crystal & functional & remark & energy barrier for the surface reaction from the adsorbed initial state [eV] \\
\hline
H-elimination step cyclo[C(CH)CHCHCHCH]* → cyclo[C(C)CHCHCHCH]* + H* on an Rh(100) slab & optB88-vdW//rev-vdW-DF2 & the same calculation in rev-vdW-DF2 missed its lab check & 0.64 \\